DFT results

Crystal	Space group	System	Method	Remark	Result
Cu2ZnSn0.25Ge0.75S4	Pmn2_1	substitutionally disordered alloy	r²SCAN	-	enthalpy of formation -0.56 eV per atom
SiSe2	P2_1/c	F atom occupying a Se lattice site (FSe), Wyck. 4e, frac. coords [0.01, 0.05, 0.75]	DD-RSH-CAM	-	charge-state transition level (+/0) referenced to the VBM 1.68 eV; charge-state transition level (+/0) under the CBM 2.18 eV; charge-state transition level (0/−) referenced to the VBM 2.57 eV; charge-state transition level (0/−) under the CBM 1.30 eV
C-type Dy2O3	-	W at an interstitial site (W_i)	r2SCAN with HSE06 band edges	further charges may be stable	N_unpaired (q = 0) 0.00
PdSe	P4_2/mbc	As atom occupying a Se lattice site (AsSe), Wyckoff 16i, x = 0.11, y = 0.82, z = 0.22, growth conditions giving the defect its lowest formation energy	r2SCAN with HSE06 band edges	-	charge-state +1 formation energy (EF at the VB maximum) 0.35 eV; charge-state -1 formation energy (EF at the VB maximum) 1.41 eV
sulvanite-type Cu3TaS4	P-43m	interstitial Cu	HSE	-	charge-state transition level (+/0) referenced to the VBM 2.21 eV; charge-state transition level (+/0) under the CBM 0.71 eV; charge-state transition level (0/−) referenced to the VBM 2.75 eV; charge-state transition level (0/−) under the CBM 0.17 eV
SrCaNF	R3m	Nd atom occupying a Ca lattice site (NdCa)	r2SCAN with HSE06 band edges	-	no-phonon line energy for hole trapping by the defect in charge state 0 2.64 eV; relaxation energy for hole capture in charge state 0 0.82 eV; mean phonon energy ħω for hole capture at q = 0 39 meV; lower-bound estimate of the Huang–Rhys parameter S for hole trapping in charge state 0 21.2; crossing-point barrier for nonradiative multiphonon hole capture by the center in charge state 0 1.01 eV; PL peak position for radiative hole capture by the 0 charge state 1.82 eV
HfS3	Cmcm	O atom occupying a S lattice site (OS), 4c lattice site at (0, 0.72, 0.25) in reduced coordinates	r2SCAN+rVV10 with HSE06 band edges	-	charge-state transition level (0/2−) referenced to the VBM 1.73 eV; charge-state transition level (0/2−) under the CBM 0.06 eV
Sc4O	Cmce	(110)-oriented surface, terminated by half a plane of O over 2 Sc	r²SCAN	-	change in distance of the outermost O atoms from the slab midplane on relaxation -1.28 Å